Simulation summary

formula; symmetry; theory; result
AlCaMgY; No. 216; r²SCAN; "4d orbital population per Y atom (occupied states) 2.4; barycentre of the filled part of the Y 4d band referenced to the Fermi energy -1.56 eV; 3p orbital population per Al atom (occupied states) 3.1; barycentre of the filled part of the Al 3p band referenced to the Fermi energy -1.67 eV"
Cu4Si4Tm3; No. 71; r²SCAN; "5d orbital population per Tm atom (occupied states) 2.4; barycentre of the filled part of the Tm 5d band referenced to the Fermi energy -2.95 eV; 3d orbital population per Cu atom (occupied states) 9.7; barycentre of the filled part of the Cu 3d band referenced to the Fermi energy -3.59 eV; 3p orbital population per Si atom (occupied states) 3.3; barycentre of the filled part of the Si 3p band referenced to the Fermi energy -3.13 eV"
C13H10BF2N3; No. 9; r2SCAN+rVV10; "2p orbital population per C atom (occupied states) 2.8; mean energy of the filled carbon 2p states measured from the valence band edge -4.85 eV; 1s orbital population per H atom (occupied states) 0.7; mean energy of the filled hydrogen 1s states measured from the valence band edge -6.68 eV; 2p orbital population per B atom (occupied states) 1.1; mean energy of the filled boron 2p states measured from the valence band edge -6.97 eV"
Au6Cu2Pt; No. 12; r²SCAN; "5d orbital population per Pt atom (occupied states) 9.3; barycentre of the filled part of the Pt 5d band referenced to the Fermi energy -2.45 eV; 3d orbital population per Cu atom (occupied states) 9.8; barycentre of the filled part of the Cu 3d band referenced to the Fermi energy -2.40 eV; 5d orbital population per Au atom (occupied states) 9.7; barycentre of the filled part of the Au 5d band referenced to the Fermi energy -4.48 eV"
GaMg9Sn2; No. 123; r²SCAN; "5p orbital population per Sn atom (occupied states) 4.2; barycentre of the filled part of the Sn 5p band referenced to the Fermi energy -2.73 eV"
C8H11BF4N6O2; No. 2; r2SCAN+rVV10; "2p orbital population per O atom (occupied states) 4.7; mean energy of the filled oxygen 2p states measured from the valence band edge -3.37 eV; 2p orbital population per N atom (occupied states) 3.7; mean energy of the filled nitrogen 2p states measured from the valence band edge -5.33 eV; 2p orbital population per F atom (occupied states) 5.6; mean energy of the filled fluorine 2p states measured from the valence band edge -4.31 eV"
La4IrGa3; Pmm2; r²SCAN; "4s orbital population per Ga atom (occupied states) 1.1; barycentre of the filled part of the Ga 4s band referenced to the Fermi energy -6.05 eV; 4p orbital population per Ga atom (occupied states) 2.1; barycentre of the filled part of the Ga 4p band referenced to the Fermi energy -1.64 eV"
C12H11CuIN3O; No. 2; r2SCAN+rVV10; "3d orbital population per Cu atom (occupied states) 9.8; mean energy of the filled copper 3d states measured from the valence band edge -0.97 eV; 2p orbital population per C atom (occupied states) 2.5; mean energy of the filled carbon 2p states measured from the valence band edge -6.41 eV; 2p orbital population per O atom (occupied states) 4.6; mean energy of the filled oxygen 2p states measured from the valence band edge -4.96 eV"